Q: What does r²SCAN give for a (100)-oriented Pd₃Pt₄Sb surface (space group I4/mmm) (9.9 Å film)?
A: The calculated band gap is 0.00 eV.

Q: What does r²SCAN+D3(BJ)-ATM give for the (11-20) surface of KLuO2 (space group P63/mmc) (5.0 Å film)?
A: The surface energy is 1.49 J/m2.

Task: estimate the HSE12s result for a (110)-oriented Cu₂NiIr surface (space group P4mm) (3.7 Å film).
Answer: calculated band gap 0.00 eV

Task: estimate the PBEsol result for a (110)-oriented SnIr₂Sc₃ surface (space group P4/mmm) (8.8 Å film).
Answer: work function 3.90 eV

Q: What does PBEsol+DMFT give for L21 AlCo₂Ta?
A: The largest lasting moment of a d shell in the paramagnet is 0.499 μB and the largest instantaneous moment of a d shell is 1.457 μB.

Task: estimate the LDA result for CuAuMg₄ (space group I422).
Answer: density of states within about 0.4 eV of the Fermi level 0.363 states/eV per atom

Q: What does PBEsol give for the Vac_Sr× defect in Al₂Cu₄HfSr (space group P6̄m2) (32-atom cell)?
A: The density of states within about 0.4 eV of the Fermi level is 0.473 states/eV per atom.

Task: estimate the MACE-MPA-0 (machine-learned potential) result for the (100) surface of BaZn2AlGe (space group I4mm) (6.7 Å film).
Answer: surface energy 0.68 J/m2

Task: estimate the LDA result for CsLiAg2Br4 (space group I222) (remark: doubtful: it includes the strain energy of another functional's geometry).
Answer: energy of formation -1.13 eV/atom

Task: estimate the PBEsol result for the Ru_Ir defect in Ir₃MnLa₂ (space group R3̄m) (1 in 12).
Answer: density of states within about 0.4 eV of the Fermi level 0.729 states/eV per atom, spin polarisation near the Fermi level -9.43 %, net spin moment of the cell 10.95 μB and largest spin moment on one atom 2.863 μB

Q: What does HSE06 give for Y4AlCl5 (space group C2/m) (remark: doubtful: it includes the strain energy of another functional's geometry)?
A: The energy of formation is -1.70 eV/atom.

Task: estimate the PET-MAD-S 1.6 (machine-learned potential) result for the Vac_Ba× defect (4-fold site) in TaBa₅N₄F₂ (space group Amm2) (36-atom cell, from the pure elements).
Answer: defect formation energy 0.37 eV

Task: estimate the SevenNet-0 (machine-learned potential) result for Cu2ZnSiS2Te2 (space group Fmm2).
Answer: shear modulus (Hill average) 16.37 GPa, Young's modulus (Hill average) 44.79 GPa, Poisson's ratio (Hill average) 0.368, longitudinal speed of sound in a polycrystal 3.975 km/s, transverse speed of sound in a polycrystal 1.817 km/s and elastic Debye temperature 215.6 K

Q: What does PBEsol give for Ti2PBi (space group P63/mmc)?
A: The elastic constant C33 is 175.5 GPa, the elastic constant C44 is 105.1 GPa, the Poisson's ratio (Hill average) is 0.261, the longitudinal speed of sound in a polycrystal is 5.129 km/s, the transverse speed of sound in a polycrystal is 2.917 km/s and the elastic Debye temperature is 366.6 K.

Task: estimate the r²SCAN result for a (001)-oriented ZnTi₈Sb₂ surface (space group C2/m) (12.7 Å film).
Answer: mean distance to the nearest neighbour 2.780 Å, distance between the film's outermost nuclei 11.66 Å and shortest distance between two atoms 2.708 Å

Q: What does LDA give for a sheet of ZrSe5 (space group Cmcm) (2 layers) (remark: doubtful)?
A: The work function is 5.29 eV.